Simulation summary

| crystal | space group | case | lab value | functional | remark | result |
|---|---|---|---|---|---|---|
| ZnCl$_2$ (zinc chloride) | #166 | ultrathin sheet, 1 monolayer | - | rev-vdW-DF2 | - | average nearest-neighbor distance 2.473 Å; separation of the outermost nuclei along the surface normal 2.759 Å; a 3.554 Å |
| tetragonal germanium dioxide (100) | - | slab thickness = 13.3 Å | - | PBE+D3 | doubtful: it includes the strain energy of another functional's geometry | surface energy γ 1.1 J m-2 |
| Si$_4$GeC$_3$ | #215 | B-for-Ge substitution, 1 out of 4 | - | DFT-PBEsol | doubtful | average DOS within approximately ±0.4 eV of the Fermi level 0.176 states/eV per atom |
| WSSe | #164 | ultrathin sheet, 2-layer slab | - | DFT (LDA) | - | ionization potential 4.5 eV |
| RhCo$_2$ | #187 | - | - | DFT-PBE | - | average DOS within approximately ±0.4 eV of the Fermi level 1.115 states/eV per atom; spin polarization near the Fermi level -30.06 %; largest local spin magnetic moment μ$_{spin}$ 1.971 μB |
| InAl$_2$P$_3$ | #8 | Sn-for-In substitution, 1 out of 6 | - | DFT-PBE | - | a 6.923 Å; lattice parameter b 12.02 Å; cell length c 6.509 Å; avg. dopant–NN distance (4 neighbors) 2.632 Å; relative change in volume per atom 0.331 % |
| cubic SrF2 | Fm-3m | (311) surface, 13.9 Å film | - | hybrid DFT (HSE06) | doubtful: the cell's symmetry or starting geometry may have kept it from a lower structure | theoretical E$_{gap}$ 7.0 eV |
| AuCu$_3$ | #187 | - | AuCu3 (phase not stated): bulk modulus = 151.8 GPa (300 K, cubic, from single-crystal elastic constants) | DFT-PBEsol | - | incompressibility 163 GPa |
| InBi (indium bismuthide) | #129 | (100) slab, slab thickness = 7.4 Å | - | DFT-PBEsol | doubtful | average DOS within approximately ±0.2 eV of the Fermi level 0.571 states/eV per atom |
| Cu$_2$O (cuprous oxide) | #224 | (111) slab, slab thickness = 12.2 Å | - | PET-OMat-S+D3(BJ) (machine-learned potential) | - | surface energy γ 1.2 J m-2 |
| Cu$_2$SSe | #156 | - | - | PBE+D3(BJ) | - | enthalpy of formation -0.1 eV per atom |
| Nb2CN | R-3m | (11-20) surface, 7.9 Å film | - | DFT-PBE | - | WF 3.7 eV |